DFT results

tetragonal FeCo₄Al₃ (110) surface [P4/mmm], 4.0 Å thick film by r2SCAN (remark: doubtful) => surface energy 2.36 J/m²